Calculated properties

LaYPdAg (space group F-43m) was studied in r2SCAN, where its atomic volume equals 24.5 Å3/atom.